Computed values

a free-standing (110) film of 6 cation layers cut from tetragonal (P42/nmc) Hf0.5Zr0.5O2 (indexed on a 3.6 × 3.6 × 5.2 Å cell, Hf and Zr in alternate planes, with 2 × (O added as a peroxide) on each face per 26 Å² cell) was studied in r2SCAN on r2SCAN+rVV10 geometries (remark: not checked against measurements; the bare film is only metastable; it may have no barrier to the lower form; only metastable), where its energy change on O2 uptake by the bare film to form peroxide, per oxygen atom added (negative if favored) equals -0.027 eV.